compound & space group & method & result \\
\hline
K5Li3O4 & P-43m & PBEsol & ΔHf -1.08 eV/atom \\
HfMo5 & P4/mmm & r2SCAN & calculated density 11.10 g/cc; average nearest-neighbor distance 2.743 angstrom; a 3.181 angstrom; length of lattice vector c 9.733 angstrom; average Hf-site bond length (14 nearest neighbors) 3.013 angstrom \\